- cubic SrTiO3 (Pm-3m) with Ce on 6.25% of the Sr sites (1.0×10²¹ cm⁻³), periodic array of neutral dopants, at the undoped r2SCAN lattice, no spin-orbit coupling: TASK on r2SCAN geometries (remark: not checked against measurements; forms that distort the whole host were lower) εF − εc for the undoped host with a jellium background at matched electron concentration 0.140 eV
- 2H-MoSe2 (P63/mmc) with Br on 2.08% of the Se sites (6.7×10²⁰ cm⁻³), bulk layered crystal, periodic array of neutral dopants, at the undoped r2SCAN+rVV10 lattice, no spin-orbit coupling: LAK on r2SCAN+rVV10 geometries (remark: not checked against measurements) εF − εc for rigid undoped-host bands at matched electron concentration 0.130 eV, electronic density of states at EF from the undoped band structure, rigidly filled with the same number of conduction electrons 8.2e+21 per eV per cm³
- InAlP2 (P-4m2) with 3.12% of the P sites occupied by S (6.8×10²⁰ cm⁻³), ordered alloy supercell, periodic charge-neutral doping, pristine r2SCAN lattice constants, SOC not included: r2SCAN (remark: not checked against measurements; the sampled k-points may miss some valleys) EF − E_CBM 0.249 eV
- SrTiO3 in the cubic Pm-3m structure with 6.25% of the Ti atoms replaced by W (1.0×10²¹ cm⁻³), periodically doped with neutral impurities, r2SCAN cell parameters from before doping, excluding SOC: TASK on r2SCAN geometries (remark: not checked against measurements) εF − εc for the undoped host with a jellium background at matched electron concentration 0.209 eV
- La-doped ZnO (P63mc, 1.39% of Zn sites substituted, 5.9×10²⁰ cm⁻³), periodically doped with neutral impurities, r2SCAN cell parameters from before doping, excluding SOC: TASK on r2SCAN geometries (remark: not checked against measurements) εF − εc for the undoped host with a jellium background at matched electron concentration 0.793 eV
- hexagonal InN (P63mc) with S substituting for 6.25% of the N atoms (2.0×10²¹ cm⁻³), periodically doped with neutral impurities, r2SCAN cell parameters from before doping, excluding SOC: HSE06 on r2SCAN geometries (remark: not checked against measurements) EF − E_CBM 2.106 eV
- Cl-doped CdTe (F-43m, 4.5×10²⁰ cm⁻³, 3.12% of Te sites substituted), non-SOC calculation, ordered array of charge-neutral dopants, undoped r2SCAN+rVV10 cell parameters: r2SCAN (remark: not checked against measurements) εF − εc for rigid undoped-host bands at matched electron concentration 1.003 eV, electronic density of states at EF from the undoped band structure, rigidly filled with the same number of conduction electrons 1.9e+21 per eV per cm³
- substitutionally Cl-doped HfS2 (P-3m1, 5.56% of S sites, 1.7×10²¹ cm⁻³), layered bulk, neutral dopants in a periodic supercell, undoped r2SCAN+rVV10 lattice parameters, without SOC: r2SCAN on r2SCAN+rVV10 geometries (remark: not checked against measurements) εF − εc for rigid undoped-host bands at matched electron concentration 0.186 eV, electronic density of states at EF from the undoped band structure, rigidly filled with the same number of conduction electrons 1.6e+22 per eV per cm³
- Sb-doped MgZnO2 (Pmc2₁), 6.25% Sb_Mg, 1.3×10²¹ cm⁻³, ordered alloy, periodic neutral dopants, undoped r2SCAN lattice, site symmetry m, no SOC: r2SCAN (remark: not checked against measurements; another form is close in energy, and other methods may prefer it) εF − εc for rigid undoped-host bands at matched electron concentration 1.096 eV, electronic density of states at EF from the undoped band structure, rigidly filled with the same number of conduction electrons 2.3e+21 per eV per cm³
- GaAlAs2 (P-4m2) containing 1.4×10²¹ Si atoms/cm³ in place of 12.5% of the Al atoms, ordered alloy supercell, periodic charge-neutral doping, pristine r2SCAN lattice constants, SOC not included: HSE06 on r2SCAN geometries (remark: not checked against measurements; the sampled k-points may miss some valleys) εF − εc for the undoped host with a jellium background at matched electron concentration 0.505 eV
- InGaZnO4 (R3m) with I on 1.56% of the O sites (7.7×10²⁰ cm⁻³), crystal with Ga and Zn in separate layers, periodic array of neutral dopants, site beside 1 Ga and 3 Zn, at the undoped r2SCAN lattice, no spin-orbit coupling: TASK on r2SCAN geometries (remark: not checked against measurements) εF − εc for the undoped host with a jellium background at matched electron concentration 0.925 eV
- MgZnO2 (Pmc21) with Ce on 6.25% of the Mg sites (1.3×10²¹ cm⁻³), ordered alloy, periodic array of neutral dopants, at the undoped r2SCAN lattice, no spin-orbit coupling: r2SCAN (remark: not checked against measurements; dopant states pin the Fermi level, so the carrier count is an estimate) EF − E_CBM 0.970 eV
- Zn2SnO4 (P4122) with W at 3.12% of the Zn positions and a dopant density of 7.7×10^20 cm^-3, periodic supercell, dopant charge state q = 0, site next to 6 O, undoped r2SCAN cell parameters, site point group 2, SOC not included: r2SCAN (remark: not checked against measurements) EF − E_CBM 0.978 eV
- tantalum-doped Ga2O3 in the α (R-3c) phase (Ta on 3.12% of Ga sites, 1.3×10²¹ Ta atoms per cm³), neutral dopant array, unrelaxed cell (undoped r2SCAN lattice), site symmetry 1, SOC off: r2SCAN (remark: not checked against measurements; another form is close in energy, and other methods may prefer it) εF − εc for the undoped host with a jellium background at matched electron concentration 1.284 eV
- Si-doped MgZnO2 (Pmc2₁), 6.25% Si_Zn, 1.3×10²¹ cm⁻³, ordered alloy supercell, periodic charge-neutral doping, pristine r2SCAN lattice constants, SOC not included: TASK on r2SCAN geometries (remark: not checked against measurements) εF − εc for the undoped host with a jellium background at matched electron concentration 1.512 eV
- cubic ZnS (F-43m) containing 4.0×10²⁰ cm⁻³ substitutional I on S sites (1.56% site fraction), periodically doped with neutral impurities, r2SCAN cell parameters from before doping, excluding SOC: LAK on r2SCAN geometries (remark: not checked against measurements) εF − εc for the undoped host with a jellium background at matched electron concentration 0.680 eV
- F-43m BAs with [Sn_B] = 1.1×10²¹ cm⁻³ (3.12% of B sites), periodically doped with neutral impurities, r2SCAN cell parameters from before doping, excluding SOC: LAK on r2SCAN geometries (remark: not checked against measurements) EF − E_CBM 0.265 eV
- Cl-doped GaN (P63mc, 1.39% of N sites substituted, 6.1×10²⁰ cm⁻³), periodically doped with neutral impurities, r2SCAN cell parameters from before doping, excluding SOC: LAK on r2SCAN geometries (remark: not checked against measurements) EF − E_CBM 1.298 eV
- Br-doped InGaZnO4 (R3m, 6.25% of O sites substituted, 3.1×10²¹ cm⁻³), layered host with Ga and Zn in separate planes, neutral periodic dopants, site surrounded by 1 Ga and 3 Zn, undoped r2SCAN lattice kept, Wyckoff site symmetry 3m, no SOC: TASK on r2SCAN geometries (remark: not checked against measurements; the structure may be peculiar to so small a cell) εF − εc for the undoped host with a jellium background at matched electron concentration 1.933 eV
- MgZnO2 (Pmc21) with Nb on 12.5% of the Mg sites (2.6×10²¹ cm⁻³), ordered alloy, periodic array of neutral dopants, at the undoped r2SCAN lattice, no spin-orbit coupling: LAK on r2SCAN geometries (remark: not checked against measurements) εF − εc for rigid undoped-host bands at matched electron concentration 1.553 eV, electronic density of states at EF from the undoped band structure, rigidly filled with the same number of conduction electrons 3.4e+21 per eV per cm³
- GaSb (F-43m) with Si on 1.56% of the Ga sites (2.7×10²⁰ cm⁻³), periodic array of neutral dopants, at the undoped r2SCAN+rVV10 lattice, no spin-orbit coupling: LAK on r2SCAN geometries (remark: not checked against measurements; the sampled k-points may miss some valleys) EF − E_CBM 0.415 eV
- Sn-doped AlP (F-43m, 3.8×10²⁰ cm⁻³, 1.56% of Al sites substituted), periodically doped with neutral impurities, r2SCAN cell parameters from before doping, excluding SOC: LAK on r2SCAN geometries (remark: not checked against measurements) EF − E_CBM 0.202 eV
- 2H-MoS2 (space group P63/mmc) with Re replacing 2% of the Mo atoms (3.7×10²⁰ cm⁻³), layered bulk, neutral dopants in a periodic supercell, undoped r2SCAN+rVV10 lattice parameters, without SOC: r2SCAN on r2SCAN+rVV10 geometries (remark: not checked against measurements; the sampled k-points may miss some valleys) εF − εc for the undoped host with a jellium background at matched electron concentration 0.075 eV
- Sn-doped BAs (F-43m, 5.7×10²⁰ cm⁻³, 1.56% of B sites substituted), periodically doped with neutral impurities, r2SCAN cell parameters from before doping, excluding SOC: r2SCAN (remark: not checked against measurements) εF − εc for rigid undoped-host bands at matched electron concentration 0.199 eV, electronic density of states at EF from the undoped band structure, rigidly filled with the same number of conduction electrons 4.6e+21 per eV per cm³